Computed values

Q: What does r²SCAN give for LaNiAl9 (P63/mmc)?
A: The quadrupole coupling size (Ni) is 1.11 MHz and the highest NQR line (Ni) is 0.556 MHz.

Q: What does r²SCAN give for CaRuCu (Imma)?
A: The formation energy is -0.07 eV per atom.

Q: What does r²SCAN give for Ti₂O(AsO₄)₂·H₂O (C2)?
A: The nearest neighbours (H–O) is 0.98 Å, the nearest neighbours (As–O) is 1.68 Å and the nearest neighbours (Ti–O) is 1.79 Å.

Q: What does r²SCAN give for Y2Pt3 (C2/m)?
A: The interband ε2 (0.5 eV) is 66, the interband ε2 (0.75 eV) is 49, the interband ε2 (1 eV) is 30, the interband ε2 (1.25 eV) is 23, the interband ε2 (1.5 eV) is 20 and the interband ε2 (2 eV) is 18.